TiTa in No. 65; PET-MAD-S 1.6 (machine-learned potential) (remark: doubtful: it relaxed to a cell whose proportions differ from the given one's by over 8%); lowest optical phonon at the zone centre (negative if imaginary): 64.51 cm⁻¹